DFT results

When the (101) surface of SrGe2B2O8 in Pnma (ending in 2 O over Sr, from the bulk band edges) is calculated with HSE06, the ionization energy is 7.95 eV.

We ran HSE06 on a (111)-oriented La3Si6N11 surface in P4bm (outermost layer half a plane of N, subsurface 2 La, from the bulk band edges) and found that its ionization energy is 4.76 eV.

We ran r2SCAN on a (10-12)-oriented InAlO3 surface in P6_3/mmc (outermost layer half a plane of O, subsurface AlO, from the bulk band edges) and found that its ionization energy is 8.12 eV.

When a (112)-oriented HgZnTe2 surface in P-4m2 (outermost layer Te, subsurface HgZn, from the bulk band edges) is calculated with r²SCAN+rVV10, the ionization energy is 5.09 eV.

We ran HSE06 on a (010)-oriented GdFeO3-type barium zirconium sulfide surface (outermost layer S, subsurface Zr, from the bulk band edges) and found that its ionization energy is 6.73 eV.

We ran r2SCAN on a (201)-oriented strontium hexafluorozirconate surface in Cmme (outermost layer 2 F, subsurface 2 F and 2 F, from the bulk band edges) and found that its ionization energy is 9.35 eV.

We ran HSE06 on a (011)-oriented CuGaSeS surface in I2_12_12_1 (outermost layer S, subsurface Ga, from the bulk band edges) and found that its ionization energy is 5.94 eV.

When a (001)-oriented Ag2MgTiSe4 surface in I-4 (outermost layer half a plane of AgMg, subsurface 2 Se, from the bulk band edges) is calculated with r²SCAN+rVV10, the ionization energy is 6.55 eV.

We ran HSE06 on the (001) surface of KNOF2 in Pnma (ending in O over K, from the bulk band edges) and found that its ionization energy is 7.58 eV.

We ran HSE06 on a (110)-oriented MnSc2O4 surface in Fd-3m (outermost layer half a plane of O, subsurface half a plane of Sc, half a plane of O and MnScO2, from the bulk band edges) and found that its ionization energy is 6.33 eV.

When a (11-23)-oriented β-lanthanum scandium borate surface in R32 (outermost layer 2 O, subsurface B, half a plane of Sc, half a plane of O, half a plane of O, Sc, half a plane of B, O, half a plane of O and O, from the bulk band edges) is calculated with HSE06, the ionization energy is 7.46 eV.

We ran r²SCAN+rVV10 on the (130) surface of Ba3Sb4 in Fdd2 (ending in half a plane of Sb over half a plane of Sb, 2.5 Ba (out of 3 Ba) and Sb, from the bulk band edges) and found that its ionization energy is 3.43 eV.

When a (10-12)-oriented AgZnScF6 surface in P-31c (outermost layer 2 F, subsurface 2 F and ZnSc, from the bulk band edges) is calculated with HSE06, the ionization energy is 8.05 eV.

When a (010)-oriented CaZnO2 surface in Pna2_1 (outermost layer O, subsurface CaZn, O, O and CaZnO, from the bulk band edges) is calculated with r2SCAN, the ionization energy is 4.93 eV.

When a (11-20)-oriented HgCd4S5 surface in R3m (outermost layer HgCd4S5, subsurface HgCd4S5, from the bulk band edges) is calculated with r²SCAN+rVV10, the ionization energy is 6.07 eV.

We ran HSE06 on a (001)-oriented Cu2Al2Se3S surface in C2 (outermost layer Se, subsurface Al, from the bulk band edges) and found that its ionization energy is 6.07 eV.

When a (113)-oriented Cu2CdSiTe2Se2 surface in Fmm2 (outermost layer Te, subsurface Si, from the bulk band edges) is calculated with HSE06, the ionization energy is 5.17 eV.

We ran r2SCAN on a (112)-oriented LaY(AsO4)2 surface in I-4 (outermost layer O, subsurface 2 O, from the bulk band edges) and found that its ionization energy is 7.66 eV.

We ran r2SCAN on a (010)-oriented YBiO4 surface in C2/c (outermost layer 2 O, subsurface Y, from the bulk band edges) and found that its ionization energy is 7.84 eV.

We ran r2SCAN on a (001)-oriented double perovskite Sr2CaMoO6 surface (outermost layer O, subsurface 2 Sr, from the bulk band edges) and found that its ionization energy is 4.81 eV.

When a (100)-oriented BaGa2Sb2 surface in Pnma (outermost layer GaSb, subsurface Sb, from the bulk band edges) is calculated with HSE06, the ionization energy is 4.66 eV.

We ran r2SCAN on a (001)-oriented delta-yttrium sulfide surface in P2_1/m (outermost layer YS, subsurface S, from the bulk band edges) and found that its ionization energy is 5.37 eV.

When a (100)-oriented SrCaCrF7 surface in Pnma (outermost layer F, subsurface CaF4, from the bulk band edges) is calculated with r²SCAN+U, the ionization energy is 7.37 eV.

We ran HSE06 on a (001)-oriented defect chalcopyrite cadmium gallium telluride surface (outermost layer half a plane of Ga, subsurface 2 Te, from the bulk band edges) and found that its ionization energy is 5.46 eV.